Q: What does DFT-r2SCAN give for copper at the silicon position (Cu_Si) in zirconium disilicide [Cmcm] (the 4c Si site whose nearest neighbor is Si at 2.39 Å) (remark: not checked against measurements)?
A: The E_f − E_f,min for Cu sites, Zr-rich limit bounded by zero native defect formation energy is 0.00 eV, the E_f − E_f,min for Cu sites, Si-rich limit bounded by zero native defect formation energy is 0.69 eV and the E_f − E_f,min for Cu sites at mid-range chemical potentials is 0.00 eV.

Task: estimate the DFT-r2SCAN result for copper at the ruthenium position (Cu_Ru) in ruthenium monosilicide [Pm3̄m] (remark: not checked against measurements).
Answer: E_f − E_f,min for Cu sites, Ru-rich limit bounded by zero native defect formation energy 1.02 eV, E_f − E_f,min for Cu sites, Si-rich limit bounded by zero native defect formation energy 0.00 eV and E_f − E_f,min for Cu sites at mid-range chemical potentials 0.28 eV

Q: What does RPBE give for Cu on Al's site in Ru2Al3 [I4/mmm] (the 2a Al site) (remark: not checked against measurements)?
A: The E_f − E_f,min for Cu sites, Ru-rich limit bounded by zero native defect formation energy is 0.42 eV, the E_f − E_f,min for Cu sites, Al-rich limit bounded by zero native defect formation energy is 2.32 eV and the E_f − E_f,min for Cu sites at mid-range chemical potentials is 0.59 eV.

Q: What does RPBE give for copper at the tungsten position (Cu_W) in tungsten disilicide [I4/mmm] (remark: not checked against measurements)?
A: The E_f − E_f,min for Cu sites, W-rich limit bounded by zero native defect formation energy is 5.30 eV, the E_f − E_f,min for Cu sites, Si-rich limit bounded by zero native defect formation energy is 0.00 eV and the E_f − E_f,min for Cu sites at mid-range chemical potentials is 1.66 eV.

Task: estimate the RPBE result for copper at the silicon position (Cu_Si) in vanadium disilicide [P6₂22] (remark: not checked against measurements).
Answer: E_f − E_f,min for Cu sites, V-rich limit bounded by zero native defect formation energy 0.00 eV, E_f − E_f,min for Cu sites, Si-rich limit bounded by zero native defect formation energy 2.22 eV and E_f − E_f,min for Cu sites at mid-range chemical potentials 0.00 eV

Task: estimate the DFT-PBEsol result for copper at the aluminum position (Cu_Al) in titanium trialuminide [I4/mmm] (the 2b Al site, D022 structure) (remark: not checked against measurements).
Answer: E_f − E_f,min for Cu sites, Al-rich limit bounded by zero native defect formation energy 1.35 eV, E_f − E_f,min for Cu sites, Ti-rich limit bounded by zero native defect formation energy 0.39 eV and E_f − E_f,min for Cu sites at mid-range chemical potentials 0.39 eV